A molybdenum atom occupying a titanium lattice site in rutile TiO$_{2}$ (charge 0, spin 1, about C2h symmetry, nucleus: Ti with 6 O at 1.93 to 1.98 Å, 3.58 Å from the atom with the most spin, mean of 2 alike) was studied in HSE06 (remark: not checked against measurements), where its e²qQ/h of ⁴⁷Ti equals -13.7 MHz and its η equals 0.40.